[r2SCAN+rVV10] antiparallel bilayer of ZrS2 on GaSe sliding from AbbA BaC to AbbA CbA stacking, stacking order: bottom → top, anions: uppercase, in-plane lattices: strained to match (remark: not checked against measurements): sliding barrier (out of AbbA CbA stacking) = 19.31 meV per unit cell, sliding barrier per area (out of AbbA CbA stacking) = 1.616 meV/Å², sliding barrier (out of AbbA BaC stacking) = 8.15 meV per unit cell
[transition-state theory with Eckart tunneling on PBE0-D3(BJ)//ωB97X-D3(BJ)] vapor-phase conversion of MoO2Br2 and SiH(CH3)3 into MoH(O)2Br and SiBr(CH3)3 by exchange of ligands (remark: not checked against measurements): log10(k_∞/cm³ molecule⁻¹ s⁻¹) at 100 °C = -25.2, log10(k_∞/cm³ molecule⁻¹ s⁻¹) at 200 °C = -23.1, log10(k_∞/cm³ molecule⁻¹ s⁻¹) at 300 °C = -21.6, log10(k_∞/cm³ molecule⁻¹ s⁻¹) at 400 °C = -20.6